With r2SCAN+rVV10, we obtain for SrTl2GeI6 (R3, #146) a Bader volume averaged over Tl sites of 35.5 Å3, a Bader volume averaged over Sr sites of 20.4 Å3, a Bader volume averaged over Ge sites of 19.3 Å3 and a Bader volume averaged over I sites of 51.8 Å3.

With DFT-r2SCAN, we obtain for Al12Mg16P (R3m, #160) a Bader volume averaged over Mg sites of 8.2 Å3, a Bader volume averaged over Al sites of 33.8 Å3 and a Bader volume averaged over P sites of 29.1 Å3.

Calculations on NbNi2Se3 (P21/m) with r2SCAN+rVV10 yield a Bader volume averaged over Ni sites of 11.9 Å3, a Bader volume averaged over Nb sites of 13.2 Å3 and a Bader volume averaged over Se sites of 26.1 Å3.

Calculations on Al8Cu4Er (I4/mmm, #139) with DFT-r2SCAN yield a Bader volume averaged over Er sites of 16.2 Å3, a Bader volume averaged over Cu sites of 18.5 Å3 and a Bader volume averaged over Al sites of 12.9 Å3.

Calculations on MoTi4C4N (R-3m, #166) with DFT-r2SCAN yield a Bader volume averaged over Ti sites of 7.7 Å3, a Bader volume averaged over Mo sites of 10.8 Å3, a Bader volume averaged over C sites of 11.7 Å3 and a Bader volume averaged over N sites of 11.7 Å3.

With r2SCAN+U, we obtain for Co4Ni3YO12 (Im-3, #204) a Bader volume averaged over Y sites of 11.3 Å3, a Bader volume averaged over Ni sites of 8.3 Å3, a Bader volume averaged over Co sites of 6.9 Å3 and a Bader volume averaged over O sites of 9.7 Å3.

Calculations on BiPd5Mg2 (I4/mmm, #139) with DFT-r2SCAN yield a Bader volume averaged over Mg sites of 5.4 Å3, a Bader volume averaged over Pd sites of 20.2 Å3 and a Bader volume averaged over Bi sites of 19.6 Å3.

With r2SCAN+rVV10, we obtain for TlP2 (P2_1/c, #14) a Bader volume averaged over Tl sites of 32.6 Å3 and a Bader volume averaged over P sites of 21.7 Å3.

With r2SCAN+rVV10, we obtain for C24H28N2O6 (P-1) a Bader volume averaged over C sites of 9.8 Å3, a Bader volume averaged over H sites of 5.7 Å3, a Bader volume averaged over O sites of 15.3 Å3 and a Bader volume averaged over N sites of 15.1 Å3.

With DFT-r2SCAN, we obtain for AcSeO4Cl (C2/m, #12) a Bader volume averaged over Ac sites of 22.2 Å3, a Bader volume averaged over Se sites of 8.3 Å3, a Bader volume averaged over Cl sites of 33.2 Å3 and a Bader volume averaged over O sites of 17.2 Å3.

With DFT-r2SCAN, we obtain for CrHfSi (Pnma, #62) a Bader volume averaged over Hf sites of 14.4 Å3, a Bader volume averaged over Cr sites of 13.1 Å3 and a Bader volume averaged over Si sites of 19.9 Å3.

With DFT-r2SCAN, we obtain for EuNi2B2C (I4/mmm) a Bader volume averaged over Eu sites of 15.8 Å3, a Bader volume averaged over Ni sites of 12.0 Å3, a Bader volume averaged over B sites of 6.6 Å3 and a Bader volume averaged over C sites of 13.8 Å3.